Computed values

We ran r2SCAN+U on MnAl$_{2}$TiO$_{6}$ (space group R3) and found that its nearest neighbours (Al–O) is 1.85 Å, its nearest neighbours (Ti–O) is 1.92 Å and its nearest neighbours (Mn–O) is 2.06 Å.
When LaNi$_{2}$GeP (space group I4mm) is calculated with r2SCAN meta-GGA, the plasma frequency is 4.51 eV, the rms Fermi velocity is 5.16 ×10⁵ m/s, the resistivity times mean free path is 13.2 ×10⁻¹⁶ Ω m², the lowest plasma frequency is 3.93 eV, the highest plasma frequency is 5.50 eV and the resistivity times mean free path along best axis is 10.3 ×10⁻¹⁶ Ω m².
When TlNbB2O6 (space group Pna21) is calculated with HSE06 hybrid DFT, the calculated least direct gap is 4.89 eV, the calculated band gap with spin-orbit coupling is 4.69 eV and the calculated least direct gap with spin-orbit coupling is 4.77 eV.
We ran r2SCAN meta-GGA on niobium oxyphosphate (space group Cc) and found that its field gradient Vzz (Nb) is -8.38 ×10²¹ V/m², its field gradient's asymmetry (Nb) is 0.44, its quadrupole coupling size (Nb) is 64.9 MHz, its highest NQR line (Nb) is 10.6 MHz, its field gradient Vzz (P) is 1.17 ×10²¹ V/m² and its field gradient's asymmetry (P) is 0.76.
We ran r2SCAN meta-GGA on Sr$_{2}$Rh$_{4}$SbAs$_{3}$ (space group P$\bar{4}$m2) and found that its magnetisation is 0.041 T and its spin polarisation at Fermi level is 14 %.
When YCoGe$_{2}$ (space group Immm) is calculated with r2SCAN meta-GGA, the mean Bader basin volume (Y) is 15.0 Å³, the mean Bader basin volume (Co) is 14.7 Å³ and the mean Bader basin volume (Ge) is 19.8 Å³.
When MnPt$_{5}$As (space group P4/mmm) is calculated with r2SCAN meta-GGA, the interband ε2 (3 eV) is 15 and the interband ε2 (5 eV) is 6.9.
We ran r2SCAN meta-GGA on Ni$_{6}$Sn$_{2}$Si (space group P$\bar{6}$2m) and found that its calculated band gap with spin-orbit coupling is 0.00 eV.
When Ba$_{2}$PtP$_{2}$ (space group C2/m) is calculated with r2SCAN+rVV10 (remark: metallic, and in good metals electrons carry most of the heat), the bulk over shear modulus is 1.88, the longitudinal sound speed is 3.97 km/s, the transverse sound speed is 2.21 km/s, the mean sound speed is 2.47 km/s, the Debye temperature is 247 K and the minimum lattice thermal conductivity is 0.53 W/(m K).
When KSi$_{2}$O$_{3}$N (space group P6$_{3}$22) is calculated with r2SCAN meta-GGA, the volume is 13.8 Å³ per atom.
We ran r2SCAN meta-GGA on Ca(AsF$_{3}$)(AsF$_{6}$)$_{2}$ (space group P2$_{1}$2$_{1}$2$_{1}$) and found that its mean Bader charge (Ca) is 1.76 e, its mean Bader charge (As) is 2.90 e and its mean Bader charge (F) is -0.70 e.
When Ru$_{2}$TiAl (space group P4/mmm) is calculated with r2SCAN meta-GGA, the electrons per atom (filled shells, Ru 4d) is 7.5, the band centre from the Fermi level (filled shells, Ru 4d) is -2.21 eV, the electrons per atom (filled shells, Ti 3d) is 2.7, the band centre from the Fermi level (filled shells, Ti 3d) is -2.21 eV, the electrons per atom (filled shells, Al 3p) is 2.1 and the band centre from the Fermi level (filled shells, Al 3p) is -3.41 eV.